[PBEsol] Ca2RuO4 [Cmce]: ΔEf = -2.24 eV per atom